Al4Ga4Se7Te (P3m1, No. 156) (+2% uniaxial strain parallel to [11-20]) was studied in r2SCAN+D3(BJ), where its energy relative to the unstrained cell equals 2.749 meV/atom and its uniaxial stress, positive in tension equals 1.703 GPa.
Be4SeTe3 (Amm2, No. 38) (+2% isotropic strain within the (010) plane) was studied in SCAN+rVV10, where its energy relative to the unstrained cell equals 5.500 meV/atom and its mean in-plane stress, positive in tension equals 1.960 GPa.
Within SevenNet-0 (machine-learned potential), CdMgS3Zn (R3m, No. 160) (+1% uniaxial strain parallel to [11-20]) is found to have an energy relative to the unstrained cell of 0.397 meV/atom and a uniaxial stress, positive in tension of 0.551 GPa.
Within HSE12, CdHg3Te4 (Amm2) (+5.4% shear strain between [001] and [100]) (remark: doubtful: the result may have an error that comes from the set-up or the analysis) is found to have an energy relative to the unstrained cell of 8.699 meV/atom and a shear stress of 1.335 GPa.
Within GGA-PBEsol, Al4MgSr (P6/mmm, No. 191) (+2% strain along the [11-20] axis, no transverse cell relaxation) (remark: doubtful: the k-mesh, or the interpolation on it, may be too coarse) is found to have an energy relative to the unstrained cell of 2.130 meV/atom and a uniaxial stress, positive in tension of 1.713 GPa.
O4SiSn (I-4, No. 82) (+4.5% isotropic strain within the (001) plane) was studied in r²SCAN, where its energy relative to the unstrained cell equals 5.124 meV/atom and its mean in-plane stress, positive in tension equals 1.255 GPa.
FH4N (P-43m, No. 215) (+4.5% shear deformation between [110] and [001]) was studied in r²SCAN, where its energy relative to the unstrained cell equals 0.799 meV/atom and its shear stress equals 0.988 GPa.
Within HSE, Cu2HgSe2SnTe2 (Fmm2, No. 42) (+1% uniaxial strain parallel to [010]) is found to have an energy relative to the unstrained cell of 0.493 meV/atom and a uniaxial stress, positive in tension of 0.572 GPa.
GeMoN4Na2 (I-4, No. 82) (+1.6% uniaxial strain parallel to [001]) was studied in PET-OMat-S+D3(BJ) (machine-learned potential), where its energy relative to the unstrained cell equals 0.673 meV/atom and its uniaxial stress, positive in tension equals 0.992 GPa.
Cd4MgTe5 (I-4m2, No. 119) (biaxially strained by -3% in the (001) plane, cell otherwise fixed) was studied in GGA-PBEsol, where its energy relative to the unstrained cell equals 17.73 meV/atom and its mean in-plane stress, positive in tension equals -2.974 GPa.
Within PET-MAD-S 1.6 (machine-learned potential), Ta2MoN3 (R32) (-1% uniaxial strain along [0001]) is found to have an energy relative to the unstrained cell of 1.624 meV/atom and a uniaxial stress, positive in tension of -5.080 GPa.
wurtzite-stannite Ag2S4SiZn (-2% isotropic strain within the (001) plane) was studied in PBEsol+D3, where its energy relative to the unstrained cell equals 5.440 meV/atom and its mean in-plane stress, positive in tension equals -2.269 GPa.